Calculated properties

Calculations on BaNiS2 (P4/nmm, tetragonal) (uniaxially strained by +1% along [001]) with DFT (PBE) yield a mean transverse strain of -0.119 %.
Calculations on LuPtSn (P-62m, hexagonal) with PET-OMat-S (machine-learned potential) yield a volume of 21 Å³/atom.
With DFT (PBE), we obtain for a two-dimensional crystal of CrSBr (ε_yy = +2.4%, other strain components zero, y in-plane and ⊥ shortest lattice vector) a magnetic moment of 1.0 μB/atom.
Calculations on W2MoVS8 (Pmm2, orthorhombic) (+2% strain along [001], no Poisson relaxation) with GFN1-xTB (tight binding) yield a density of states within about 0.4 eV of the Fermi level of 0.446 states/eV per atom, an energy relative to the unstrained cell of 3.202 meV/atom and a uniaxial stress, positive in tension of 2.956 GPa.
With DFT (r2SCAN), we obtain for Ba3Ti2SnO9 (Cmmm, orthorhombic) a lattice constant a of 5.714 Å, a lattice constant b of 17.14 Å, a lattice constant c of 4.053 Å, a density of 6.446 g/cm³, a mean distance to the nearest neighbour of 2.157 Å and a shortest distance from O to its first shell of neighbours of 1.969 Å.
With DFT (PBE), we obtain for ZrHfCN (Cm, monoclinic) ((010)-plane biaxial strain: +1%) a density of states within about 0.2 eV of the Fermi level of 0.247 states/eV per atom, an energy relative to the unstrained cell of 3.951 meV/atom and a mean in-plane stress, positive in tension of 5.198 GPa.
Calculations on TiTaW2Mo4 (P4/mmm, tetragonal) ((001)-plane biaxial strain: +2.25%) with DFT (LDA) yield a theoretical band gap of 0.0 eV.
Calculations on Ga2AlN2P (P3m1) (-1.5% biaxial strain in the (0001) plane) with DFT (r2SCAN) yield a density of states within about 0.4 eV of the Fermi level of 0.059 states/eV per atom, an energy relative to the unstrained cell of 5.843 meV/atom and a mean in-plane stress, positive in tension of -4.699 GPa.
With PBE+SOC, we obtain for CsAuSe (Cmcm, orthorhombic) (+3.6% strain along [100], no Poisson relaxation) a theoretical band gap of 1.7 eV.
With PBE+D3(BJ), we obtain for SnCdO2 (P4mm, tetragonal) a hole mass (harmonic mean over directions) of 0.738 m_e.
Calculations on ErNi4Au (F-43m, cubic) with DFT (PBEsol) yield a formation energy of -0.3 eV/atom.
Calculations on Ta2W3N5 (Cm) (-1.5% biaxial strain in the (010) plane) with DFT (PBEsol) yield a theoretical band gap of 0.0 eV.
With DFT (r2SCAN), we obtain for Ta3MoO8 (Immm) (at 20 GPa) a magnetic moment of 0.2 μB/atom.
With DFT (LDA), we obtain for Co2P (Fm-3m, cubic) ((001)-plane biaxial strain: +0.75%) a lowest optical phonon at the zone centre (negative if imaginary) of 301.1 cm⁻¹.
Calculations on ScMnCo (Amm2, orthorhombic) ((100)-plane biaxial strain: -1%) with DFT (PBE) (remark: doubtful) yield a longest distance from Mn to its first shell of neighbours of 2.518 Å and a strain normal to the (100) plane of 0.634 %.
Calculations on In3AlP2As2 (Pmm2, orthorhombic) ((001)-plane biaxial strain: +3%) with DFT (PBE) yield an energy relative to the unstrained cell of 11.94 meV/atom and a mean in-plane stress, positive in tension of 2.347 GPa.
Calculations on Na3Li3Sb2 (P3m1, trigonal) with SevenNet-0 (machine-learned potential) yield a volume of 25 Å³/atom.
Calculations on SnGe3Se4 (Pm, monoclinic) with rev-vdW-DF2 yield a volume of 25 Å³/atom.
With CHGNet 0.3.0 (machine-learned potential), we obtain for a two-dimensional crystal of InS (uniaxial strain ε_xx = -1.2%, x ∥ shortest lattice vector) an energy relative to the unstrained cell of 0.312 meV/atom and a uniaxial stress, positive in tension of -0.210 N/m.
With DFT (PBE), we obtain for Al12As9SbP2 (Pm, monoclinic) ((010)-plane biaxial strain: +1.2%) (remark: doubtful) an electron effective mass of 0.33 m_e.
Calculations on In2Ga2N3As (Cm, monoclinic) with PET-OMAD-S (machine-learned potential) yield a volume of 16 Å³/atom.
With DFT (r2SCAN), we obtain for PbCaTi2O6 (P4/mmm, tetragonal) (8 GPa) a volume of 11 Å³/atom.
With PET-OMat-S (machine-learned potential), we obtain for RhCuAl4 (P4/mmm, tetragonal) (2.5 GPa) a volume of 16 Å³/atom.
Calculations on CsKWF6 (P4/nmm, tetragonal) with DFT (LDA) yield an energy relative to the F-43m order of -14.63 meV/atom.